We ran vdW-DF2 on CoNi6Ru5 (space group Immm, No. 71) and found that its mean density of states in a window of roughly ±0.4 eV centred on EF is 1.525 states/eV per atom, its spin polarization around the Fermi energy is -3.11 % and its largest single-site spin moment (m_max) is 1.211 Bohr magnetons.